Computed values

Ti11ReB24 (space group R-3m) / r2SCAN / B0 269 GPa